Simulation summary

* Cd2MnNiS4 (P3m1), 1 + 1 superlattice: SevenNet-0 (machine-learned potential) formation energy from the elements -0.46 eV/atom
* W2TiRuIr4 (Pmm2), 1 + 1 superlattice: PET-MAD-S 1.6 (machine-learned potential) formation energy from the elements -0.42 eV/atom
* BaP2 (P6/mmm): DFT (PBE) formation energy from the elements -0.68 eV/atom
* NaLiSb2Se4 (Pmm2), 3 + 3 superlattice: DFT (PBE) formation energy from the elements -0.61 eV/atom
* InGa2PSb2 (P3m1): DFT (PBEsol) formation energy from the elements -0.14 eV/atom
* NiAs-type molybdenum mononitride (P6_3/mmc): DFT (PBE) formation energy from the elements -0.39 eV/atom [measured: MoN (phase not stated): formation enthalpy -70 kJ/mol]
* cubic AlLaO3 (Pm-3m): r2SCAN meta-GGA formation energy from the elements -3.62 eV/atom [measured: AlLaO3 (perovskite, R-3c): formation enthalpy -3.7345 eV/atom (298 K)]
* Co2PdPtNi2 (P3m1), 1 + 1 superlattice: r2SCAN meta-GGA (remark: doubtful: it includes the strain energy of another functional's geometry) formation energy from the elements 0.04 eV/atom